Q: What does hybrid DFT (HSE06) give for the Sc_Al–Ge_Al pair in AlN (charge 0, spin 1/2, about C1 symmetry, nucleus: Al with 4 N at 1.87 to 1.90 Å, 3.17 Å from the atom with the most spin) (remark: this charge is never the stable one)?
A: The ²⁷Al quadrupolar coupling constant is -2.19 MHz, the η is 0.40, the Voronoi spin population of the atom is 0.010 electrons, the s-projected spin magnetization within the atom's PAW sphere is 0.002 electrons, the integrated p spin density inside the atomic PAW sphere is 0.002 electrons and the d-orbital spin population in the atom's PAW sphere is 0.002 electrons.